Simulation summary

tetragonal Ag9Cu (110) (P4/m), 9.0 Å film; DFT-PBEsol; density of electronic states g(E) within roughly 0.2 eV on either side of the Fermi level: 0.296 states/eV per atom
Nb14WMn (P4/mmm); DFT-r2SCAN; density of electronic states g(E) within roughly 0.4 eV on either side of the Fermi level: 1.169 states/eV per atom
orthorhombic RuFeIr4 (Pmmm), neutral Ru antisite on the Ir site (next to 4 Fe, 7 Ir and 1 Ru), 36-atom cell; DFT-r2SCAN; density of electronic states g(E) within roughly 0.4 eV on either side of the Fermi level: 0.941 states/eV per atom; electron spin polarization in an energy window around E_F: -2.59 %; total magnetization of the cell: 15.74 μ_B; largest single-site spin moment (m_max): 3.047 μ_B
triclinic SrCaZn2As3 (P-1), neutral vacant As site (7-fold site), 28-atom cell; DFT-r2SCAN; average nearest-neighbor outward relaxation at the defect site: -0.053 Å; displacement d_max of the most displaced host atom: 0.358 Å
La3BiSe2 (P-3m1), (10-10) surface, 15.2 Å film; DFT-HSE06; work function φ: 3.0 eV
Cu2TiTe3, I-for-Te substitution (next to 3 Cu and 2 Ti) in a sheet, 5.56% I; DFT-r2SCAN; density of electronic states g(E) within roughly 0.4 eV on either side of the Fermi level: 0.380 states/eV per atom
orthorhombic Nb5SeO (Cmmm); HSE06+D3(BJ) (remark: doubtful: it relaxed to a cell whose proportions differ from the given one's by over 8%); density of electronic states g(E) within roughly 0.4 eV on either side of the Fermi level: 0.510 states/eV per atom; formation energy referenced to the I4/mmm phases of Nb5O2 and Nb5Se2: 114.3 meV per atom
CaAg2In (P63/mmc); SOGGA; density of electronic states g(E) within roughly 0.2 eV on either side of the Fermi level: 0.428 states/eV per atom
cubic MgScZnIn (110) (F-43m), 12.0 Å film; DFT-PBEsol; work function φ: 4.2 eV
Ba4LaRu3O12 (C2/m), Mn substituting for Ru (site 1 of 2), 1 in 6; DFT-HSE06; density of electronic states g(E) within roughly 0.4 eV on either side of the Fermi level: 0.070 states/eV per atom; electron spin polarization in an energy window around E_F: -99.20 %; total magnetization of the cell: 13 μ_B; largest single-site spin moment (m_max): 2.600 μ_B
orthorhombic Rb2Cu2TiTe4 (C222), Se-for-Te substitution, 1 in 16; HISS; computed width of the largest electronic gap close to E_F: 1.773 eV; computed energy gap between occupied and unoccupied states: 1.773 eV
MgY2Au (P4/mmm), (110) surface, 10.4 Å film; DFT-PBEsol; work function φ: 3.6 eV